{"compound": "LuAgV4O12", "space_group": "P-1, triclinic", "system": "+1% biaxial strain in the (001) plane", "method": "DFT-PBEsol", "E_strain [meV atom⁻¹]": 0.851, "mean biaxial stress (tension positive) [GPa]": 0.929}
{"compound": "BaSr2Ti3O9", "space_group": "P-3m1, trigonal", "system": "+2.25% biaxial strain in the (0001) plane", "method": "rigid-ion Morse (force field)", "E_strain [meV atom⁻¹]": 13.92, "mean biaxial stress (tension positive) [GPa]": 7.723}
{"compound": "K4ZnAsP", "space_group": "R3m, rhombohedral", "system": "-1.5% uniaxial strain along [11-20]", "method": "DFT-r2SCAN", "E_strain [meV atom⁻¹]": 0.746, "uniaxial tensile stress (negative in compression) [GPa]": -0.421}
{"compound": "HfPtSe4", "space_group": "C2/m", "system": "+1.2% biaxial strain in the (100) plane", "method": "PBE+D3(BJ)", "E_strain [meV atom⁻¹]": 1.956, "mean biaxial stress (tension positive) [GPa]": 1.238}
{"compound": "hexagonal WSi2", "space_group": "P6222, hexagonal", "system": "-4.5% biaxial strain in the (0001) plane", "method": "DFT-r2SCAN", "E_strain [meV atom⁻¹]": 92.06, "mean biaxial stress (tension positive) [GPa]": -27.25}
{"compound": "PtFe", "space_group": "R-3m, rhombohedral", "system": "-3% biaxial strain in the (0001) plane, other dimensions held", "method": "DFT-r2SCAN", "remark": "not the ground state; doubtful: it includes the strain energy of another functional's geometry", "E_strain [meV atom⁻¹]": 114.5}
{"compound": "CoPd2NiGe4", "space_group": "Pm", "system": "+2% biaxial strain in the (001) plane, other dimensions held", "method": "MACE-MPA-0 (machine-learned potential)", "E_strain [meV atom⁻¹]": 10.04, "mean biaxial stress (tension positive) [GPa]": 5.109}
{"compound": "MgZnO2", "space_group": "P3m1, trigonal", "system": "+1% biaxial strain in the (10-10) plane", "method": "DFT-PBE", "E_strain [meV atom⁻¹]": 1.282, "mean biaxial stress (tension positive) [GPa]": 1.744}
{"compound": "Bi3Sb", "space_group": "R3m, rhombohedral", "system": "+1% biaxial strain in the (0001) plane", "method": "PET-OMAD-S (machine-learned potential)", "E_strain [meV atom⁻¹]": 1.399, "mean biaxial stress (tension positive) [GPa]": 0.655}
{"compound": "α-GaAsO4", "space_group": "P3121, trigonal", "system": "+1.5% biaxial strain in the (11-20) plane", "method": "DFT-PBE", "E_strain [meV atom⁻¹]": 1.200, "mean biaxial stress (tension positive) [GPa]": 1.087}
{"compound": "TiNb3Ru8Al4", "space_group": "R-3m, rhombohedral", "system": "+2.4% biaxial strain in the (0001) plane", "method": "PET-OMat-S (machine-learned potential)", "E_strain [meV atom⁻¹]": 19.12, "mean biaxial stress (tension positive) [GPa]": 8.468}
{"compound": "SnSSe", "space_group": "C2/m, monoclinic", "system": "-1% uniaxial strain along [010]", "method": "PBE+D3(BJ)", "E_strain [meV atom⁻¹]": 0.772, "uniaxial tensile stress (negative in compression) [GPa]": -1.034}
{"compound": "Ga4Al2P5Sb", "space_group": "Cm, monoclinic", "system": "-0.8% biaxial strain in the (010) plane", "method": "GFN1-xTB (tight binding)", "E_strain [meV atom⁻¹]": 1.272, "mean biaxial stress (tension positive) [GPa]": -1.124}
{"compound": "L12 Ni3Pt", "space_group": "Pm-3m", "system": "+0.75% biaxial strain in the (001) plane", "method": "MEAM (force field)", "E_strain [meV atom⁻¹]": 1.065, "mean biaxial stress (tension positive) [GPa]": 1.883}
{"compound": "ZnTlGaO4", "space_group": "R3m", "system": "-1% uniaxial strain along [11-20]", "method": "PET-OMAD-S (machine-learned potential)", "E_strain [meV atom⁻¹]": 0.487, "uniaxial tensile stress (negative in compression) [GPa]": -1.262}
{"compound": "LuPdIn", "space_group": "P-62m, hexagonal", "system": "+2% biaxial strain in the (0001) plane, other dimensions held", "method": "DFT-PBEsol", "remark": "doubtful", "E_strain [meV atom⁻¹]": 11.84}
{"compound": "ZrTiO4", "space_group": "Cmmm, orthorhombic", "system": "+1.5% uniaxial strain along [001]", "method": "DFT (LDA)", "E_strain [meV atom⁻¹]": 2.812, "uniaxial tensile stress (negative in compression) [GPa]": 5.308}
{"compound": "HgZn3Se2Te2", "space_group": "P3m1", "system": "-3% biaxial strain in the (0001) plane", "method": "PBEsol+U", "E_strain [meV atom⁻¹]": 14.65, "mean biaxial stress (tension positive) [GPa]": -3.073}
{"compound": "YSc2Al2N5", "space_group": "R3m", "system": "-3% biaxial strain in the (0001) plane, other dimensions held", "method": "DFT-PBEsol", "E_strain [meV atom⁻¹]": 34.42, "mean biaxial stress (tension positive) [GPa]": -18.10}
{"compound": "In5P3As2", "space_group": "Cm, monoclinic", "system": "+2.4% uniaxial strain along [010]", "method": "DFT-PBEsol", "E_strain [meV atom⁻¹]": 3.848, "uniaxial tensile stress (negative in compression) [GPa]": 1.889}
{"compound": "Fe3Co2Pd5", "space_group": "C2/m, monoclinic", "system": "+1.6% biaxial strain in the (100) plane, other dimensions held", "method": "DFT-PBE", "remark": "doubtful", "E_strain [meV atom⁻¹]": 8.065}
{"compound": "In3GaAs2Sb2", "space_group": "P-4m2, tetragonal", "system": "+1.5% biaxial strain in the (001) plane, other dimensions held", "method": "PET-OMAD-S (machine-learned potential)", "E_strain [meV atom⁻¹]": 4.337, "mean biaxial stress (tension positive) [GPa]": 1.496}
{"compound": "Ru3IrO8", "space_group": "P2/m, monoclinic", "system": "+1.5% shear strain between [100] and [001]", "method": "MACE-MPA-0 (machine-learned potential)", "E_strain [meV atom⁻¹]": 1.028, "stress in shear [GPa]": 2.011}
{"compound": "HfVN2", "space_group": "P4/mmm, tetragonal", "system": "-3.6% uniaxial strain along [100]", "method": "MACE-MPA-0 (machine-learned potential)", "remark": "not the ground state", "E_strain [meV atom⁻¹]": 14.01, "uniaxial tensile stress (negative in compression) [GPa]": -12.20}